DFT results

Formula, Symmetry, Case, Theory, Remark, Maximum zone-center phonon frequency (no LO-TO splitting) [cm-1]
tetragonal Ag2LaSi2, "I4/mmm, no. 139", -, PET-OMat-S (machine-learned potential), without LO-TO splitting, 416
orthorhombic ordered Ga0.125Al0.875N, "Cmmm, no. 65", "(001) biaxial strain, ε = -1%", r2SCAN meta-GGA, without LO-TO splitting, 820